crystal & case & theory & remark & result \\
\hline
clean cobalt (0001) surface & ordered monolayer of the alkyne C8H6 (R-C≡CH → RCC* + ½ H2, R = phenyl), surface density 4.76 molecules per nm², 2 in each cell & optB88-vdW on rev-vdW-DF2 geometries & this kind of calculation missed its lab check; such changes were mostly too negative; noisy by about 0.05 eV & ΔΦ -1.32 eV \\
pristine (10$\bar{1}$0) face of GaN & ordered monolayer of the alcohol C4H10O (R-OH → RO* + H*, R = butyl, H* on a surface anion), surface density 2.43 molecules per nm², 2 in each cell & r²SCAN+rVV10 on rev-vdW-DF2 geometries & this kind of calculation missed its lab check; such changes were mostly too negative & work function shift relative to the uncoated surface, from the vacuum potential step in the absence of band bending -0.47 eV \\
clean ($\bar{1}$11) surface of monoclinic ZrO$_{2}$ & ordered monolayer of the phosphonic acid C11H25O4P (R-PO(OH)2 → RPO3H* + H*, R = 11-hydroxyundecyl, H* on a surface anion), surface density 2.25 molecules per nm², 1 in each cell & rev-vdW-DF2 & this kind of calculation missed its lab check; such changes were mostly too negative; protons moved, so the layer isn't quite the equation's product & work function shift relative to the uncoated surface, from the vacuum potential step in the absence of band bending -0.40 eV \\
clean gold (111) surface & ordered monolayer of the alkyne C12H5F17 (R-C≡CH → RCC* + ½ H2, R = 1H,1H,2H,2H-perfluorodecyl), surface density 2.75 molecules per nm², 1 in each cell & rev-vdW-DF2 & this kind of calculation missed its lab check; such changes were mostly too negative; without the herringbone reconstruction & ΔΦ -0.34 eV \\